Calculated properties

r2SCAN meta-GGA predicts that Pd₁₂CuAg₃ (space group P4/mmm) has a nearest-neighbour bond length d(Pd–Cu) of 2.69 Å, a closest Pd–Pd contact distance of 2.69 Å and a nearest-neighbour bond length d(Pd–Ag) of 2.78 Å.

r2SCAN meta-GGA predicts that BaBi₂Al₄O₁₂ (space group I4/m) has a nearest-neighbour bond length d(Al–O) of 1.87 Å, a nearest-neighbour bond length d(Bi–O) of 2.06 Å and a nearest-neighbour bond length d(Ba–O) of 2.76 Å.

r2SCAN+U predicts that Co3TeO6 (space group R3) has a nearest-neighbour bond length d(Te–O) of 1.93 Å and a nearest-neighbour bond length d(Co–O) of 2.03 Å.

r2SCAN meta-GGA gives KNbB₂O₆ (space group Pmn2₁) a nearest-neighbour bond length d(B–O) of 1.35 Å, a nearest-neighbour bond length d(Nb–O) of 1.79 Å and a nearest-neighbour bond length d(K–O) of 2.83 Å.

r2SCAN meta-GGA gives BaTcO₄Cl (space group C2/m) a nearest-neighbour bond length d(Tc–O) of 1.70 Å, a nearest-neighbour bond length d(Ba–O) of 2.74 Å and a nearest-neighbour bond length d(Ba–Cl) of 2.99 Å.

r2SCAN meta-GGA gives YHf₂F₁₁ (space group Ibam) a nearest-neighbour bond length d(Hf–F) of 2.03 Å and a nearest-neighbour bond length d(Y–F) of 2.27 Å.

r2SCAN meta-GGA predicts that Au₃GaBi₂ (space group Imm2) has a nearest-neighbour bond length d(Au–Ga) of 2.59 Å and a nearest-neighbour bond length d(Au–Bi) of 3.00 Å.

r2SCAN+U gives Ca₂Co(BO₃)₂ (space group C2/m) a nearest-neighbour bond length d(B–O) of 1.36 Å, a nearest-neighbour bond length d(Co–O) of 2.09 Å and a nearest-neighbour bond length d(Ca–O) of 2.44 Å.